Formula  Symmetry  Case  Theory  Remark  Result
monoclinic InGa3NAs3  Pm, #6  (010) plane strained biaxially by +1%  SevenNet-0 (machine-learned potential)  -  V/N 22.0 Å3/atom
tetragonal NaLiIn2O4  I-4, #82  -  SCAN+rVV10  -  V/N 14.1 Å3/atom
rhombohedral K4SSe  R-3m, #166  -  DFT (LDA)  doubtful: it includes the strain energy of another functional's geometry  ΔH_f -1.14 eV atom⁻¹
orthorhombic VZn3  Fmmm, #69  -  hybrid DFT (HSE06)  -  calculated band gap 0.00 eV
cubic LiScIrAs  F-43m, #216  using the LiScIrSb cell parameters  hybrid DFT (HSE06)  -  calculated band gap 0.00 eV
RbVN2  Fd-3m  -  DFT (r2SCAN)  -  conduction-band effective mass 0.25 m_0
monoclinic Sc2InAlN4  P2/m, #10  -  DFT-PBEsol  -  V/N 10.8 Å3/atom
monoclinic BiSbSe2Te  Cm, #8  -  r2SCAN+D3(BJ)  -  average distance d_avg from Sb to the 6 nearest atoms 2.959 Å; average distance d_avg from Bi to the 6 nearest atoms 3.000 Å